Computed values

DFT-PBEsol gives ScZnInO4 in R3m a volume of 12.5 Å³ per atom.
DFT-PBEsol gives the (111) NaTl-type LiZn surface (film thickness 14.0 Å) a work function of 2.95 eV.
MACE-MPA-0 (machine-learned potential) gives HfN3Ti2 in I4/mmm, no. 139 a shear modulus (Hill average) of 142.6 GPa, a Young's modulus (Hill average) of 361.2 GPa, an elastic constant C11 of 471.7 GPa, an elastic constant C12 of 193.6 GPa, an elastic constant C13 of 144.3 GPa and an elastic constant C33 of 419.2 GPa.
DFT (LDA) predicts that Si8Ta3Ti in C222, no. 21 has a density of states within about 0.4 eV of the Fermi level of 0.311 states/eV per atom.